First-principles data

formula & symmetry & theory & remark & result \\
\hline
Sn2Pd4MgY & R-3m, rhombohedral & DFT (r2SCAN) & - & N(EF) with SOC 0.38 per eV per atom \\
C16H15FO4 & P-1, triclinic & r2SCAN+rVV10 & - & electric field gradient Vzz at F 27.0 ×10²¹ V/m²; EFG asymmetry (F) 0.23 \\
CrAgSe2 & R3m, rhombohedral & DFT (r2SCAN) & elastically unstable & mass per unit volume 6.59 g cm⁻³ \\
Sn3Ni4MgSr2 & P-4m2, tetragonal & DFT (r2SCAN) & - & hyperbolic bandwidth 0.00 eV; average interband dielectric loss factor ε″ over the 800–2500 nm band 29 \\
In3Pm2PrTe6 & C2/m, monoclinic & hybrid DFT (HSE06) & 4f levels left out & calculated direct band gap 1.14 eV \\
Bi4V2O11 & P-1 & DFT (r2SCAN) & - & C45 -6.8 GPa; C46 1.3 GPa; C56 -1.7 GPa \\
Zn12Ba & I4/mmm, tetragonal & DFT (r2SCAN) & - & plasma frequency ωp 5.24 eV; r.m.s. Fermi speed 8.23 ×10⁵ m/s; ρ0λ product 16.2 ×10⁻¹⁶ Ω m²; smallest principal plasma frequency 4.40 eV; largest principal value of ωp 6.60 eV; resistivity–mean free path product along the best axis 11.2 ×10⁻¹⁶ Ω m² \\
In3Zn2Sc3 & P-62m, hexagonal & DFT (r2SCAN) & - & rigidity modulus 43.5 GPa; Young's modulus (Y) 109 GPa; Poisson's ratio 0.26; mass per unit volume 6.17 g cm⁻³; incompressibility K 75.1 GPa; universal elastic anisotropy index 1.7 \\
Al6Pt4La & P-6m2, hexagonal & DFT (r2SCAN) & - & E_form -1.1 eV atom⁻¹ \\
Ba2Ge & Fm-3m & hybrid DFT (HSE06) & - & calculated direct band gap 0.35 eV; calculated energy gap including spin-orbit interaction 0.33 eV; calculated direct band gap with SOC 0.33 eV \\
AsSF & P2_1/m, monoclinic & r2SCAN+rVV10 shifted to the HSE06 gap & - & refractive index (589 nm, nearly ⊥ bc plane) 1.89; refractive index (589 nm, 3° from c) 2.28; real part of the refractive index for E ∥ b at 589 nm 2.63 \\
FeHf5Te3 & Pnma & DFT (r2SCAN) & - & dNN(Fe–Hf) 2.58 Å; dNN(Hf–Te) 2.89 Å \\
Mg6Ba & Pnma, orthorhombic & DFT (r2SCAN) & - & shortest Mg–Mg bond length 2.96 Å; dNN(Ba–Mg) 3.53 Å \\
Fr2EuAgBr6 & Fm-3m & r2SCAN+rVV10 & - & average Bader volume of Fr 44.4 Å^3; average Bader volume of Ag 18.4 Å^3; average Bader volume of Eu 18.1 Å^3; average Bader volume of Br 38.5 Å^3 \\
C20H18OS & P21 & r2SCAN+rVV10 shifted to the HSE06 gap & - & absorption threshold for vertical transitions at α = 1 μm⁻¹ 3.56 eV; calculated E_onset − Eg 0.05 eV; absorption threshold for vertical transitions at α = 10 μm⁻¹ 3.61 eV; direct absorption coefficient at 589 nm 0.00 per μm; η_max of an ideal 0.5 μm thick solar cell (direct transitions only) 1.0 % \\
ordered Ba0.5Sr0.5SeO4 & R-3, rhombohedral & DFT (r2SCAN) & - & rigidity modulus 19.5 GPa; Young's modulus (Y) 51.2 GPa; Poisson's ratio 0.31; mass per unit volume 4.48 g cm⁻³; incompressibility K 44.1 GPa; universal elastic anisotropy index 2.1 \\
NaZnSbS3 & P21/m & r2SCAN+rVV10 & - & average Na Bader charge 0.87 e; average Zn Bader charge 0.94 e; average Sb Bader charge 1.27 e; average S Bader charge -1.03 e \\
MoRh6Zn & P4/mmm & DFT (r2SCAN) & - & Mo 4d orbital occupancy per atom 5.0; occupied Mo 4d band centre relative to EF -3.37 eV; Rh 4d orbital occupancy per atom 8.2; occupied Rh 4d band centre relative to EF -2.86 eV; Zn 3d orbital occupancy per atom 10; occupied Zn 3d band centre relative to EF -6.97 eV \\
Rh7Sc4Ge6 & Im-3m, cubic & DFT (r2SCAN) & - & lightness in the CIE L*a*b* color space 78; CIELAB a* 1; b* coordinate in CIELAB colour space 2; chroma (C*ab) 2 \\
ReAcLi2N4 & Pmn2_1, orthorhombic & DFT (r2SCAN) & - & me* (DOS) 5.7 m₀; effective conduction band density of states (300 K) 3.4e+20 cm⁻³; gap to the next-higher conduction band 0.00 eV; hole effective mass 1.4 m₀; hole density-of-states effective mass 2.0 m₀; NV (300 K) 7.2e+19 cm⁻³ \\
PdSe2Cl6 & C2/c, monoclinic & r2SCAN + spin-orbit coupling & - & valence-band spin-splitting energy 0.00 meV; k-linear spin-splitting coefficient of the valence band 0.00 eV Å; spin-orbit-induced spin splitting in the conduction band 0.00 meV; conduction-band spin-splitting coefficient α 0.00 eV Å \\
Al6Au12Mn & R-3, rhombohedral & DFT (r2SCAN) & - & Js 0.16 T; spin polarisation at the Fermi level 5 % \\
ZnAu3Pd & P-1, triclinic & DFT (r2SCAN) & - & C44 20.5 GPa; C55 30.0 GPa; C66 21.8 GPa; C14 -1.3 GPa; C15 10.1 GPa; C16 -11.3 GPa \\
VCrRbS3 & P2_1/m, monoclinic & DFT (r2SCAN) & - & volume 22 Å³/atom \\
GaNiLiF6 & P4_2nm, tetragonal & r2SCAN+U & - & F 2p orbital occupancy per atom 5.6; occupied F 2p band center relative to the valence band maximum -2.76 eV \\
SnKFrS3 & C2/m, monoclinic & r2SCAN+rVV10 & - & electric field gradient Vzz at Sn -14.6 ×10²¹ V/m²; EFG asymmetry (Sn) 0.95 \\
InCdBiCl6 & P-31c, trigonal & r2SCAN shifted to the HSE06 gap + spin-orbit coupling & - & static refractive index n(0) 2.04; clamped-ion dielectric permittivity ε(∞) 4.17; refractive index n (λ = 589 nm) 2.19; optical birefringence (λ → ∞) 0.009; double refraction for 589 nm light 0.003; absorption threshold for vertical transitions at α = 1 μm⁻¹ 2.56 eV \\
AlMn3Hf2 & R-3m, rhombohedral & DFT (r2SCAN) & - & C11 216 GPa; C12 31.6 GPa; C13 35.5 GPa; C33 235 GPa; C44 82.7 GPa; C14 6.9 GPa \\
CrMg2O4 & C2/c, monoclinic & r2SCAN+U & - & site-averaged Cr spin moment (incl. induced contributions) 2 μ_B \\
YCoO3 & Pnma & hybrid DFT (HSE06) & - & calculated bandgap 3.2 eV \\
Pa2La2O7 & Fd-3m, cubic & DFT (r2SCAN) & - & calculated bandgap 0.4 eV \\
La4As2PS & P2/m, monoclinic & r2SCAN+rVV10 & - & rigidity modulus 46.1 GPa; Young's modulus (Y) 115 GPa; Poisson's ratio 0.25; mass per unit volume 5.71 g cm⁻³; incompressibility K 77.3 GPa; universal elastic anisotropy index 0.96 \\